{"compound": "MgAu2Ga", "space_group": "P63/mmc, #194", "method": "DFT-r2SCAN", "spectral width of the hyperbolic regime [eV]": 0.00, "average interband ε₂ between 800 and 2500 nm": 20}
{"compound": "LaCu3Te3", "space_group": "R-3", "method": "r2SCAN+rVV10", "conduction-band density-of-states effective mass [mₑ]": 1.6, "effective conduction band density of states (300 K) [cm⁻³]": 4.9e+19, "energy of the next conduction band above the lowest one [eV]": 0.24, "hole mass [mₑ]": 0.44, "density-of-states mass m_d* for holes [mₑ]": 0.83, "effective valence band density of states (300 K) [cm⁻³]": 1.9e+19}
{"compound": "thortveitite-type indium disilicate", "method": "GW (G0W0@r2SCAN)", "theoretical energy gap [eV]": 5.71}
{"compound": "ThCd2Pb", "space_group": "P4/mmm, #123", "method": "DFT-r2SCAN", "intensity reflection coefficient at 450 nm [%]": 53, "intensity reflection coefficient at 550 nm [%]": 58, "intensity reflection coefficient at 633 nm [%]": 66, "intensity reflection coefficient at 650 nm [%]": 68}
{"compound": "UO3", "space_group": "P212121", "method": "DFT-r2SCAN", "conduction-band density-of-states effective mass [mₑ]": 32, "effective conduction band density of states (300 K) [cm⁻³]": 4.5e+21, "energy of the next conduction band above the lowest one [eV]": 0.00, "hole mass [mₑ]": 2.4, "density-of-states mass m_d* for holes [mₑ]": 4.2, "effective valence band density of states (300 K) [cm⁻³]": 2.2e+20}
{"compound": "Y3Mg4Pt4", "space_group": "Immm, #71", "method": "DFT-r2SCAN", "bare Drude plasma energy [eV]": 3.65, "minimum unscreened plasma energy over polarizations [eV]": 3.42, "lowest plasmon energy [eV]": 10.89, "−ε_1/ε_2 at 633 nm": 0.63, "solar-weighted absorptance of an optically thick sample [%]": 35, "T_vis of a 10 nm film [%]": 30}
{"compound": "CsCu2MoBr8", "space_group": "C2/m, #12", "method": "r2SCAN+U+rVV10", "size of the Cu NMR quadrupolar coupling C_Q [MHz]": 57.2, "highest Cu NQR frequency [MHz]": 30.9, "principal component of the electric field gradient at the molybdenum site [×10²¹ V/m²]": 1.06, "electric field gradient asymmetry η at the molybdenum nucleus": 0.12, "size of the Mo NMR quadrupolar coupling C_Q [MHz]": 0.562, "highest Mo NQR frequency [MHz]": 0.168}
{"compound": "Mg2RuIn", "space_group": "Imm2, #44", "method": "DFT-r2SCAN", "elastic constant C11 [GPa]": 144, "elastic constant C12 [GPa]": 72.3, "elastic constant C13 [GPa]": 85.3, "elastic constant C22 [GPa]": 176, "elastic constant C23 [GPa]": 2.0, "elastic constant C33 [GPa]": 171}
{"compound": "Ca6Si2N", "space_group": "Fm-3m, #225", "method": "DFT-r2SCAN", "⟨V_Bader⟩(Ca) [Å³]": 15.8, "⟨V_Bader⟩(Si) [Å³]": 50.7, "⟨V_Bader⟩(N) [Å³]": 17.4}
{"compound": "Sc3Ag", "space_group": "Immm, #71", "method": "DFT-r2SCAN", "mean Bader charge on silver atoms [e]": -2.28}
{"compound": "BiGaIr2S6", "space_group": "P21/m", "method": "r2SCAN with spin–orbit coupling", "spin-splitting energy ΔE (VB) [meV]": 0.00, "coefficient α of the SOC-induced valence-band spin splitting [eV Å]": 0.00, "conduction band spin-splitting energy [meV]": 0.00, "conduction band spin splitting parameter α_c [eV Å]": 0.00}
{"compound": "MgPd12Ag3", "space_group": "P4/mmm, #123", "method": "DFT-r2SCAN", "real part of the dielectric constant at a wavelength of 633 nm": -10, "optical dielectric constant (imaginary part, 633 nm)": 17}